First-principles data

r2SCAN, of the electrons alone, at long wavelengths gives Cs6HgSe4 (space group P6_3mc, #186) an optical birefringence of 0.017 and a refraction index of 2.026.
r2SCAN, of the electrons alone, at long wavelengths predicts that NaBaBO3 (space group C2/m, #12) has an optical birefringence of 0.047 and a refraction index of 1.726.
r2SCAN, of the electrons alone, at long wavelengths predicts that Cs3LiAg2Te3 (space group Pmmn, #59) has an optical birefringence of 0.292 and a refraction index of 2.329.
r2SCAN, of the electrons alone, at long wavelengths predicts that Be(N3)Cl (space group P2/c, #13) has an optical birefringence of 0.281 and a refraction index of 1.712.
r2SCAN, of the electrons alone predicts that BaSr3N2Cl2 (space group R3m, #160) has an optical birefringence of 0.120 and a refraction index of 2.120.
r2SCAN, of the electrons alone, at long wavelengths gives Li10MgSn6F36 (space group P312, #149) an optical birefringence of 0.029 and a refraction index of 1.319.
r2SCAN, of the electrons alone predicts that NbSe2I2 (space group C2/m, #12) has an optical birefringence of 0.559 and a refraction index of 2.611.
r2SCAN, of the electrons alone, at long wavelengths gives InTeI (space group P2_1/c, #14) an optical birefringence of 0.415 and a refraction index of 2.504.